First-principles data

Calculations on Ga substituting for Au in AuAg2 [Fddd] (1 in 8) with DFT-r2SCAN yield a lattice constant a of 5.811 Å, a lattice constant b of 5.810 Å, a lattice constant c of 24.57 Å, a mean distance from the doped site to its 12 nearest neighbours of 2.889 Å and a change in volume per atom of -0.473 %.